When Er on Al's site in Al2SbAs (P-4m2) (an ordered alloy) is calculated with hybrid DFT (HSE06), the distance from the Er atom to its nearest neighbour, As (charge 0) is 2.74 Å and the displacement of the Er atom from the lattice site (charge 0) is 0.22 Å.